Ba4Sn2TiRuO12 in No. 139
functional: DFT (PBEsol)
enthalpy of mixing ΔH_mix from the P4/mmm end members Ba2SnTiO6 and Ba2SnRuO6: -2.602 meV atom⁻¹